{"formula": "gaseous Ti(SiH3)4", "case": "name: tetrakis(silyl)titanium", "xc": "binary-encounter-Bethe (BEB) theory on Hartree-Fock orbitals with an ωB97M-V threshold", "remark": "not checked against measurements; Hartree-Fock's electronic state may differ from DFT's", "rate coefficient for ionization by electron impact (Maxwell–Boltzmann distribution, k_BT_e = 2 eV) [m³/s]": 1e-15, "rate coefficient for ionization by electron impact (Maxwell–Boltzmann distribution, k_BT_e = 3 eV) [m³/s]": 6.9e-15, "rate coefficient for ionization by electron impact (Maxwell–Boltzmann distribution, k_BT_e = 5 eV) [m³/s]": 4e-14, "rate coefficient for ionization by electron impact (Maxwell–Boltzmann distribution, k_BT_e = 10 eV) [m³/s]": 1.8e-13}
{"formula": "gaseous PbOCl", "case": "name: chlorooxolead", "xc": "binary-encounter-Bethe (BEB) theory on Hartree-Fock orbitals with an ωB97M-V threshold", "remark": "not checked against measurements; too low, as an outer core shell is left out", "rate coefficient for ionization by electron impact (Maxwell–Boltzmann distribution, k_BT_e = 2 eV) [m³/s]": 1.8e-16, "rate coefficient for ionization by electron impact (Maxwell–Boltzmann distribution, k_BT_e = 3 eV) [m³/s]": 1.7e-15, "rate coefficient for ionization by electron impact (Maxwell–Boltzmann distribution, k_BT_e = 5 eV) [m³/s]": 1.1e-14, "rate coefficient for ionization by electron impact (Maxwell–Boltzmann distribution, k_BT_e = 10 eV) [m³/s]": 5.9e-14}
{"formula": "gaseous Mo(NH2)3", "case": "name: triamidomolybdenum", "xc": "binary-encounter-Bethe (BEB) theory on Hartree-Fock orbitals with an ωB97M-V threshold", "remark": "not checked against measurements; Hartree-Fock's electronic state may differ from DFT's", "rate coefficient for ionization by electron impact (Maxwell–Boltzmann distribution, k_BT_e = 2 eV) [m³/s]": 5e-16, "rate coefficient for ionization by electron impact (Maxwell–Boltzmann distribution, k_BT_e = 3 eV) [m³/s]": 3.5e-15, "rate coefficient for ionization by electron impact (Maxwell–Boltzmann distribution, k_BT_e = 5 eV) [m³/s]": 2e-14, "rate coefficient for ionization by electron impact (Maxwell–Boltzmann distribution, k_BT_e = 10 eV) [m³/s]": 9.5e-14}
{"formula": "gaseous SiFI3", "case": "name: fluorotriiodosilane", "xc": "binary-encounter-Bethe (BEB) theory on Hartree-Fock orbitals with an ωB97M-V threshold", "remark": "not checked against measurements", "rate coefficient for ionization by electron impact (Maxwell–Boltzmann distribution, k_BT_e = 2 eV) [m³/s]": 7e-16, "rate coefficient for ionization by electron impact (Maxwell–Boltzmann distribution, k_BT_e = 3 eV) [m³/s]": 5.5e-15, "rate coefficient for ionization by electron impact (Maxwell–Boltzmann distribution, k_BT_e = 5 eV) [m³/s]": 3.3e-14, "rate coefficient for ionization by electron impact (Maxwell–Boltzmann distribution, k_BT_e = 10 eV) [m³/s]": 1.5e-13}
{"formula": "gaseous WH2F4", "case": "name: tetrafluorodihydridotungsten", "xc": "binary-encounter-Bethe (BEB) theory on Hartree-Fock orbitals with an ωB97M-V threshold", "remark": "not checked against measurements; Hartree-Fock's electronic state may differ from DFT's", "rate coefficient for ionization by electron impact (Maxwell–Boltzmann distribution, k_BT_e = 2 eV) [m³/s]": 3.1e-17, "rate coefficient for ionization by electron impact (Maxwell–Boltzmann distribution, k_BT_e = 3 eV) [m³/s]": 3.9e-16, "rate coefficient for ionization by electron impact (Maxwell–Boltzmann distribution, k_BT_e = 5 eV) [m³/s]": 4.1e-15, "rate coefficient for ionization by electron impact (Maxwell–Boltzmann distribution, k_BT_e = 10 eV) [m³/s]": 3.2e-14}
{"formula": "gaseous ZrF(NH2)", "case": "name: amidofluorozirconium", "xc": "binary-encounter-Bethe (BEB) theory on Hartree-Fock orbitals with an ωB97M-V threshold", "remark": "not checked against measurements; Hartree-Fock's electronic state may differ from DFT's; a ground state's spin is unsure", "rate coefficient for ionization by electron impact (Maxwell–Boltzmann distribution, k_BT_e = 2 eV) [m³/s]": 1.2e-15, "rate coefficient for ionization by electron impact (Maxwell–Boltzmann distribution, k_BT_e = 3 eV) [m³/s]": 5.1e-15, "rate coefficient for ionization by electron impact (Maxwell–Boltzmann distribution, k_BT_e = 5 eV) [m³/s]": 2e-14, "rate coefficient for ionization by electron impact (Maxwell–Boltzmann distribution, k_BT_e = 10 eV) [m³/s]": 7.4e-14}
{"formula": "gaseous HfF(NMe2)3", "case": "name: tris(dimethylamido)fluorohafnium", "xc": "binary-encounter-Bethe (BEB) theory on Hartree-Fock orbitals with an ωB97M-V threshold", "remark": "not checked against measurements; Hartree-Fock's electronic state may differ from DFT's", "rate coefficient for ionization by electron impact (Maxwell–Boltzmann distribution, k_BT_e = 2 eV) [m³/s]": 7.7e-16, "rate coefficient for ionization by electron impact (Maxwell–Boltzmann distribution, k_BT_e = 3 eV) [m³/s]": 5.4e-15, "rate coefficient for ionization by electron impact (Maxwell–Boltzmann distribution, k_BT_e = 5 eV) [m³/s]": 3.3e-14, "rate coefficient for ionization by electron impact (Maxwell–Boltzmann distribution, k_BT_e = 10 eV) [m³/s]": 1.8e-13}
{"formula": "gaseous Ge(OH)(OtBu)", "case": "name: (tert-butoxo)(hydroxo)germanium", "xc": "binary-encounter-Bethe (BEB) theory on Hartree-Fock orbitals with an ωB97M-V threshold", "remark": "not checked against measurements", "rate coefficient for ionization by electron impact (Maxwell–Boltzmann distribution, k_BT_e = 2 eV) [m³/s]": 2.8e-16, "rate coefficient for ionization by electron impact (Maxwell–Boltzmann distribution, k_BT_e = 3 eV) [m³/s]": 2.4e-15, "rate coefficient for ionization by electron impact (Maxwell–Boltzmann distribution, k_BT_e = 5 eV) [m³/s]": 1.8e-14, "rate coefficient for ionization by electron impact (Maxwell–Boltzmann distribution, k_BT_e = 10 eV) [m³/s]": 1e-13}